Computed values

Within G0W0@r2SCAN + r2SCAN relaxation energies, the C interstitial in zinc-blende aluminum arsenide (space group F-43m) (remark: a lower state may be missing; a charge may not be stable; not converged with the cell's size; not checked against measurements) is found to have a (-2/-1) charge transition level above the VBM of 1.92 eV.
Within HSE06 hybrid DFT, Re on Hf's site in monoclinic HfO2 (space group P21/c) (net spin 1 μB at charge -2 and 0 μB at charge -3, in a metastable form at charge -2) (remark: one charge is never the lowest (negative U)) is found to have a (-3/-2) charge transition level above the VBM of 4.86 eV and a (-3/-2) charge transition level below the CBM of 0.86 eV.
The N-F pair (N(O)–F(O)) in rutile tin dioxide (global-minimum configuration found for each charge state) was studied in HSE06 hybrid DFT (remark: not checked against measurements), where its (0/+1) charge transition level above the VBM equals 1.90 eV, its ∂(ε(+1/0) − E_VBM)/∂P equals 0 meV/GPa and its pressure dependence of the (+1/0) level depth below EC, d(EC − ET)/dP equals 55 meV/GPa.
Interstitial Cr in As2Se3 (space group C2/m) was studied in r2SCAN+rVV10 with HSE06 band edges (remark: a lower state may be missing; less sure for a partly filled d or f shell; this method missed its lab check), where its (+2/+3) charge transition level above the VBM equals 0.37 eV, its (+2/+3) charge transition level below the CBM equals 0.69 eV, its (0/+2) charge transition level above the VBM equals 0.75 eV and its (0/+2) charge transition level below the CBM equals 0.31 eV.
an adatom of Au on free-standing monolayer 1T-PtSe2 was studied in r2SCAN+rVV10 + SOC (remark: such values missed their lab check), where its (0/+1) charge transition level above the VBM equals 0.22 eV, its donor ionization energy (0/+1) equals 1.17 eV and its (+1/0) charge transition level relative to the vacuum level equals -5.53 eV.
A substitutional C impurity at the N site in β-silicon nitride (space group P6_3/m) (N site with 3 Si ligands, mean bond length 1.74 Å, net spin moment 1 μB when the charge is 0 and 0 μB when it is -1, metastable geometry at charge 0) was studied in r2SCAN meta-GGA (remark: this method missed its lab check), where its acceptor ionization energy (-1/0) equals 1.43 eV and its (-1/0) charge transition level below the CBM equals 3.56 eV.
A substitutional Si impurity at the O site in monoclinic gallium oxide (4i lattice site, nearest-neighbour shell of 3 Ga atoms, mean separation 1.87 Å) was studied in DD-RSH-CAM (remark: the host's gap may be too wide), where its (+2/+4) charge transition level above the VBM equals 4.30 eV, its (+2/+4) charge transition level below the CBM equals 1.44 eV, its (0/+2) charge transition level above the VBM equals 4.47 eV and its (0/+2) charge transition level below the CBM equals 1.27 eV.
C on Al's site in In3AlAs4 (space group P-43m) (an ordered alloy) was studied in G0W0@r2SCAN + r2SCAN+rVV10 relaxation energies (remark: spin-orbit coupling matters here, and is left out; not converged with the cell's size; not checked against measurements), where its (0/+1) charge transition level above the VBM equals 1.15 eV.
Sn on Mg's site in MgO (space group Fm-3m) was studied in r2SCAN with HSE06 band edges (remark: an unsure finite-size correction; the host's gap may be too narrow), where its (0/+2) charge transition level above the VBM equals 4.46 eV and its (0/+2) charge transition level below the CBM equals 2.08 eV.
Within r2SCAN with HSE06 band edges, interstitial F in C (space group Fd-3m) (remark: a lower state may be missing; not converged with the cell's size; the host's gap may be too narrow) is found to have an acceptor ionization energy (-1/0) of 5.04 eV and a (-1/0) charge transition level below the CBM of 0.26 eV.
Within dielectric-dependent range-separated hybrid r2SCAN, substitutional O2 at the S site in a freestanding GaS monolayer (remark: such values missed their lab check) is found to have an acceptor ionization energy (-1/0) of 3.98 eV, a (-1/0) charge transition level below the CBM of 0.31 eV and a (0/-1) charge transition level relative to the vacuum level of -3.36 eV.
The C interstitial in 1T-hafnium disulfide (space group P-3m1) was studied in HSE06 hybrid DFT (remark: a lower state may be missing; a charge may not be stable; this method missed its lab check), where its acceptor ionization energy (-1/0) equals 0.93 eV, its (-1/0) charge transition level below the CBM equals 0.90 eV, its (-2/-1) charge transition level above the VBM equals 1.09 eV and its (-2/-1) charge transition level below the CBM equals 0.74 eV.
Within r2SCAN meta-GGA, an extra Cu atom in borophosphosilicate glass with 3 B and 2 P per 14 Si (most stable site in each amorphous cell, cell-averaged) (remark: not checked against measurements; the glass is a bond-switching model) is found to have a (+1/+2) charge transition level above the VBM of 0.21 eV and a (-1/+1) charge transition level above the VBM of 3.87 eV.
A substitutional Si impurity at the O site in hexagonal lanthanum oxide (site 2d, coordinated by 4 La and 3 O at 2.60 Å on average) was studied in HSE06 hybrid DFT (remark: r2SCAN misplaces the host's 4f levels; an unsure finite-size correction; the host's gap may be too narrow), where its (+4/+6) charge transition level above the VBM equals 3.04 eV and its (+4/+6) charge transition level below the CBM equals 2.23 eV.
Sc_W in free-standing monolayer 2H-WSe2 was studied in r2SCAN+rVV10 + SOC (remark: such values missed their lab check), where its (-2/-1) charge transition level above the VBM equals 1.44 eV, its (-2/-1) charge transition level below the CBM equals -0.02 eV and its (-1/-2) charge transition level relative to the vacuum level equals -3.65 eV.
Be on Si's site in α-quartz SiO2 (space group P3221) (net spin 1 μB at charge +1 and 0 μB at charge 0) was studied in r2SCAN meta-GGA (remark: the same atoms are lower as another defect; the spin is unsure; this method missed its lab check), where its (0/+1) charge transition level above the VBM equals 0.14 eV and its donor ionization energy (0/+1) equals 6.46 eV.